r2SCAN run on Mg2AuIn2 [I4/mmm] finished: Au 5d partial density of states at the Fermi level per eV per Au atom = 0.048, In 5s partial density of states at the Fermi level per eV per In atom = 0.11, In 5p partial density of states at the Fermi level per eV per In atom = 0.36
r2SCAN+rVV10 run on Ba2NiAuAs2 [P-6m2] finished: Ba 5d partial density of states at the Fermi level per eV per Ba atom = 0.15, Ni 3d partial density of states at the Fermi level per eV per Ni atom = 1.24, Au 5d partial density of states at the Fermi level per eV per Au atom = 0.062, As 4s partial density of states at the Fermi level per eV per As atom = 0.011, As 4p partial density of states at the Fermi level per eV per As atom = 0.34
r2SCAN run on Pt2Ag2Au3 [C2/m] finished: Pt 5d partial density of states at the Fermi level per eV per Pt atom = 0.56, Ag 4d partial density of states at the Fermi level per eV per Ag atom = 0.067, Au 5d partial density of states at the Fermi level per eV per Au atom = 0.086
r2SCAN run on Y2NiGa [P2_1/m] finished: Y 4d partial density of states at the Fermi level per eV per Y atom = 0.63, Ni 3d partial density of states at the Fermi level per eV per Ni atom = 0.40, Ga 4s partial density of states at the Fermi level per eV per Ga atom = 0.019, Ga 4p partial density of states at the Fermi level per eV per Ga atom = 0.74